First-principles data

When orthorhombic CuAgC4N6 (Amm2) (+1% (001) biaxial strain) is calculated with DFT-PBEsol, the electron band mass is 0.38 m_e.
We ran DFT-PBEsol on trigonal Y2S2Te (P-3m1) and found that its electron band mass is 0.60 m_e.
When orthorhombic SnMgSe2 (Pmc21) is calculated with hybrid DFT (HSE06), the electron band mass is 0.63 m_e.
We ran r2SCAN+D3(BJ) on monoclinic POF (P21) (remark: doubtful) and found that its electron band mass is 1.68 m_e.
When orthorhombic ordered Ga0.5Al0.5N (Pca21) is calculated with DFT (r2SCAN), the electron band mass is 0.26 m_e.
When hexagonal CuCN (P6mm) (keeping the AuCN lattice) is calculated with r2SCAN+D3(BJ), the electron band mass is 0.41 m_e.
When trigonal Pb3ZnS2Te2 (P3m1) is calculated with AK13, the electron band mass is 0.76 m_e.
When CH4N2O (P21212) (at 0.5 GPa) is calculated with M06-SX, the electron band mass is 0.83 m_e.
We ran hybrid DFT (HSE06) on tetragonal MgScAlTe4 (I-4) (under uniaxial strain of +1% in the [110] direction) and found that its electron band mass is 0.50 m_e.
We ran rVV10 on monoclinic C4H12Ag2N4O8Pt (P21/c) (P = 1 GPa) and found that its electron band mass is 1.75 m_e.
When trigonal RbInBiH (P3m1) is calculated with hybrid DFT (HSE06), the electron band mass is 0.04 m_e.
We ran DFT (LDA) on monoclinic GeAsS3 (C2/m) and found that its electron band mass is 0.45 m_e.
We ran DFT (r2SCAN) on Cu2GeS2Te (Imm2) and found that its electron band mass is 0.26 m_e.
We ran DFT (LDA) on C4H4S2 (P21) and found that its electron band mass is 4.35 m_e.
We ran rVV10 on triclinic C6H5IN2 (P-1) (remark: doubtful) and found that its electron band mass is 3.25 m_e.
When tetragonal Ga3BP4 (I-42m) (chemically ordered, I-42m) is calculated with DFT-PBEsol, the electron band mass is 0.31 m_e.
We ran HISS on cubic Kr (Fm-3m) and found that its electron band mass is 0.52 m_e. When Kr (solid, Fm-3m) is measured, the electron mass is 0.5 m_e (from Wannier series of methyl iodide impurity, impurity absorption spectra).
When trigonal SnZnSSe (P3m1) (+1% (0001) biaxial strain) is calculated with LAK, the electron band mass is 0.57 m_e.
We ran DFT (LDA) on monoclinic ordered Sn1.5SiGe0.5N4 (Cm) (P = 10 GPa) and found that its electron band mass is 0.36 m_e.
When triclinic C4H8N2O2Se (P-1) is calculated with r2SCAN+D4 (remark: doubtful), the electron band mass is 3.82 m_e.
When orthorhombic Cu2TiSe2Te (Imm2) (+1.5% (001) biaxial strain) is calculated with DFT (r2SCAN) (remark: doubtful: two programs disagree under PBEsol), the electron band mass is 1.89 m_e.
We ran DFT (r2SCAN) on orthorhombic BeZnSnGeP4 (Aem2) and found that its electron band mass is 0.25 m_e.
We ran DFT (LDA) on CO2 phase III (P = 4 GPa) and found that its electron band mass is 1.15 m_e.
When rhombohedral InF3 (R-3c) (-2% (0001) biaxial strain) is calculated with DFT-PBEsol, the electron band mass is 0.49 m_e.